Calculated properties

According to RPBE//r2SCAN+rVV10, the reaction W(CO)6 → W(CO)5* + CO* (dissociative adsorption) on uncovered TiN(100) surface (in-plane supercell area 1.16 nm²) (remark: r2SCAN+rVV10 missed its lab check on barriers; a higher saddle may lie on the way; its electronic state is in doubt; the saddle covers only a later part of the step; the saddle covers only part of the step; the saddle may be that of another motion) has an activation energy for the back reaction of 0.51 eV.
At the r2SCAN+rVV10 level, the etch step *Zr + *OH + HBr(g) → *Zr-Br + H2O(g) (HBr turning OH into H2O; once the site has reacted with 1 HBr) on adsorbate-free monoclinic ZrO2(001) (A_cell = 1.07 nm²) (remark: not checked against measurements; a lower path may exist; other bonds change too; the barrier may be largely the molecule's release from another site; the path doesn't form the gaseous product; the surface is metastable, as it has a lower form) shows a backward activation energy Ea,b (adsorbed products as reference) of 1.68 eV and an overall reaction barrier, taken as the greatest climb from any state to a later one on the energy profile including desorption of 1.36 eV.
At the HSE06-D3(BJ)//r2SCAN+rVV10 with a ωB97M-V cluster correction level, the etch step (*Ge)GeF3 + HF(g) → *GeH + GeF4(g) (HF breaking the last Ge-Ge back bond; once the site has reacted with 2 F2) on slab of Ge(110) whose top-layer atoms are each capped with one F (A_cell = 1.36 nm²) (remark: r2SCAN+rVV10 missed its lab check on barriers; may include the relief of strain in an etched pit; other bonds change too) shows a backward activation energy Ea,b (adsorbed products as reference) of 2.72 eV.
At the r2SCAN+rVV10 level, an O vacancy in the interface region of SiO2 on Si(001), model 3 (5.7 Å into the amorphous SiO2 from interface 1, total charge 0, reaction: Si-Si + NH3 → Si-NH2 + H-Si) (remark: one path at one site in one model; an end point may not be fully relaxed; may include a change elsewhere in the stack; more than one step, with one saddle converged; not checked against measurements) shows a barrier height for the reverse reaction of 2.20 eV.
According to HSE06-D3(BJ)//r2SCAN+rVV10 with a CCSD(T) cluster correction, the etch step (*O)3SnF + HF(g) → (*O)2SnF2···*OH (HF adding across the Sn-O back bond; Sn in place of the reacting Si atom) on hydroxylated (101) face of α-cristobalite (SiO2) bearing 4.9 Q³ silanols per nm² (A_cell = 1.63 nm²) (remark: r2SCAN+rVV10 missed its lab check on barriers; the product has a lower form) has an energy barrier for the reverse reaction of 0.57 eV.
According to RPBE, an O vacancy near the interface of GeO2 on Ge(001) (1.9 Å into the amorphous GeO2 from interface 1, total charge 0, reaction: Ge-Ge + H2O → Ge-OH + H-Ge) (remark: one path at one site in one model; may include a change elsewhere in the stack; the products have a lower arrangement; not checked against measurements) has a barrier height for the reverse reaction of 0.93 eV and a reaction energy, ΔE of 0.64 eV.
At the DFT-r2SCAN level, a Ge dangling bond back-bonded to three Si atoms near the SiO2/relaxed Si0.75Ge0.25(001) interface (0.5 Å into the Si0.75Ge0.25 from interface 2, total charge 0, reaction: Ge• + HF → Ge-F + H) (remark: one path at one site in one model; the released atom ends up bonded, not free; the products have a lower arrangement; not checked against measurements) shows a barrier height for the reverse reaction of 1.28 eV and a reaction energy, ΔE of -0.02 eV.
According to r2SCAN+rVV10, the reaction Ta-N-H* + TiCl4 → Ta-N-TiCl3* + HCl (next cycle's ligand exchange; following N-H* + TaCl5 → N-TaCl4* + HCl and then N-TaCl4* + NH3 → N-TaCl3(NH2)* + HCl and then N-TaCl3(NH2)* + NH3 → N-TaCl2(NH2)2* + HCl and then N-TaCl2(NH2)2* + NH3 → N-TaCl(NH2)3* + HCl and then N-TaCl(NH2)3* + NH3 → N-Ta(NH2)4* + HCl; the grafted Ta is bonded to one NH of the surface) on β-Si3N4(0001) functionalized with 6.0 NH2 and 6.0 NH per square nanometer (A_cell = 1.50 nm²) (remark: this method missed its lab check on barriers; a higher saddle may lie on the way; the saddle covers only a later part of the step; the saddle covers only part of the step) has a reverse energy barrier from the product state before desorption of 0.02 eV.
At the DFT-HSE06 level, an O vacancy near the interface of Al2O3 on As-terminated In0.5Ga0.5As(001) (1.8 Å into the amorphous Al2O3 from interface 1, the upper As-terminated (001) face of In0.5Ga0.5As against Al2O3, total charge 0, reaction: the O vacancy + H2 → 2 H on its cations) (remark: one path at one site in one model; an end point may not be fully relaxed; not checked against measurements) shows a barrier height for the reverse reaction of 1.78 eV.
At the HSE06-D3(BJ)//r2SCAN+rVV10 level, the reaction O-H* + SnMe(NMe2)3 → O-Sn(NMe2)3* + CH4 (first ligand exchange) on hydroxylated rutile SnO2(110) at terminal and bridging OH coverages of 4.7 and 4.7 per nm² (in-plane supercell area 1.29 nm²) (remark: r2SCAN+rVV10 missed its lab check on barriers; a barrierless path may exist; a lower path may exist; other bonds change too; sensitive to the slab's thickness) shows an energy barrier of the reverse surface reaction, from adsorbed products of 2.56 eV.
At the HSE06-D3(BJ)//r2SCAN+rVV10 level, the ligand transfer O* + Hacac → O-H* + acac*, which hands acac to a top W atom (originally bonded to 5 O) on bare monoclinic WO3(001) (1.08 nm² cell) (remark: not checked against measurements; a higher saddle may lie on the way; a lower path may exist; its electronic state is in doubt; other bonds change too; the saddle covers only part of the step; the saddle may be that of another motion) shows an energy barrier for the back reaction of 0.15 eV.
At the rev-vdW-DF2//r2SCAN+rVV10 level, the ligand transfer O* + COF2 → O-COF* + F*, which hands F to a top Y atom (originally bonded to 5 O) on clean bixbyite Y2O3(111) (1.94 nm² slab cell) (remark: not checked against measurements; a higher saddle may lie on the way; the saddle covers only a later part of the step; the saddle covers only part of the step) shows an energy barrier for the back reaction of 1.34 eV.
According to RPBE//r2SCAN+rVV10, the reaction O-Zr(NEtMe)3* + H2O → O-Zr(NEtMe)2(OH)* + HNEtMe (co-reactant's ligand exchange; following O-H* + Zr(NEtMe)4 → O-Zr(NEtMe)3* + HNEtMe; the grafted Zr is bonded to one O and one OH of the surface) on amorphous Ta2O5 with 4.7 OH per nm² (1.27 nm² cell) (remark: r2SCAN+rVV10 missed its lab check on barriers; a barrierless path may exist; a higher saddle may lie on the way; a lower path may exist; one patch of a glass that a learned potential made; other bonds change too; the saddle covers only a later part of the step; the saddle covers only part of the step) has an energy barrier of the reverse surface reaction, from adsorbed products of 0.23 eV.
At the HSE06-D3(BJ)//r2SCAN+rVV10 level, the reaction BH2* → BH* + H* (decomposition of an adsorbed fragment; the group's H moves to a surface C atom that is bonded to its site) at the two atoms of one dimer (C-BH2 and bare C) on 2×1-reconstructed diamond(001) surface, otherwise fully H-terminated (in-plane supercell area 1.01 nm²) (remark: r2SCAN+rVV10 missed its lab check on barriers; other bonds change too; the surface rearranged as it relaxed) shows an activation energy for the back reaction of 0.82 eV.
According to DFT-HSE06, a near-interface Si DB (back bonds to 2 Si + 1 O) in HfO2/SiO2/Si(001) model 2 (0.5 Å into the Si from interface 1, the upper (001) face of Si against SiO2, total charge 0, reaction: Si• + NH3 → Si-NH2 + H) (remark: one path at one site in one model; the bonds that change differ from those named; the released atom ends up bonded, not free; not checked against measurements) has a barrier height for the reverse reaction of 1.44 eV.
According to LC-ωPBE, an undercoordinated In with one dangling bond, two bonds to As and one to O near the interface of Al2O3-capped, In-terminated InAs(001) (0.7 Å into the InAs from interface 2, the lower cation-terminated (001) face of InAs against Al2O3, total charge 0, reaction: In• + H2O → In-OH + H) (remark: one path at one site in one model; the released atom ends up bonded, not free; an end point may not be fully relaxed; the products have a lower arrangement; not checked against measurements) has a barrier height for the reverse reaction of 0.02 eV.